DFT results

According to r²SCAN+U, Ba3Mo2O8 (space group C2, no. 5) has a heat of formation of -2.65 eV/atom.
According to r²SCAN+rVV10, Fe2(S2)(SO4)2·22H2O (space group P-1) has a heat of formation of -1.10 eV/atom.
At the r²SCAN+U level, Ru2VO5 (space group P2/c, no. 13) shows a heat of formation of -1.56 eV/atom.
According to r²SCAN+U, CoMn2O5 (space group P21, no. 4) has a heat of formation of -1.73 eV/atom.
According to r²SCAN+rVV10, PtSi2P4 (space group P3, no. 143) has a heat of formation of -0.38 eV/atom.
At the r²SCAN level, Y2Mn2O3S2 (space group I-4m2, no. 119) shows a heat of formation of -2.56 eV/atom.
At the r²SCAN+D4 level, CsV3Se3 (space group P21/m, no. 11) shows a heat of formation of -1.03 eV/atom.
At the r²SCAN+U level, CaW2O6 (space group Pmn21, no. 31) shows a heat of formation of -2.44 eV/atom.
At the r²SCAN level, CaLa2IrO6 (space group P-1) shows a heat of formation of -2.79 eV/atom.
At the r²SCAN level, Na4RuO5 (space group C2, no. 5) shows a heat of formation of -1.51 eV/atom.
According to r²SCAN+rVV10, Zr2PtSb4 (space group Cmcm, no. 63) has a heat of formation of -0.65 eV/atom.
According to r²SCAN+rVV10, Bi3S5 (space group P-1, no. 2) has a heat of formation of -0.41 eV/atom.
According to r²SCAN, Cu3MoO6 (space group R3c, no. 161) has a heat of formation of -1.23 eV/atom.
According to GGA-PBEsol, NbCoGe (space group P4/nmm, no. 129) has a heat of formation of -0.50 eV/atom.
According to r²SCAN+rVV10, CaBi(PO4)Cl2 (space group P-1, no. 2) has a heat of formation of -2.34 eV/atom.
According to r²SCAN, Li10Rh2H7 (space group P-3m1, no. 164) has a heat of formation of -0.37 eV/atom.
At the r²SCAN+U level, Na2Mn2Si2O7 (space group P21/c) shows a heat of formation of -2.58 eV/atom.
At the r²SCAN+U+rVV10 level, FeWCl6 (space group Pmma) shows a heat of formation of -1.02 eV/atom.
According to r²SCAN, Zr4PtGa3 (space group Imm2) has a heat of formation of -0.80 eV/atom.
At the HSEsol level, CsLi3TiS4 (space group R3m, no. 160) shows a heat of formation of -1.48 eV/atom.
At the r²SCAN level, Zr4WMo3B4N4 (space group Pmm2, no. 25) shows a heat of formation of -1.25 eV/atom.
At the r²SCAN+rVV10 level, AlTiS3 (space group Fddd, no. 70) shows a heat of formation of -1.35 eV/atom.
At the r²SCAN level, Co3RhSi2 (space group P21/m) (no spin) shows a heat of formation of -0.37 eV/atom.
At the r²SCAN level, TiIrSi (space group Pnma, no. 62) shows a heat of formation of -1.07 eV/atom.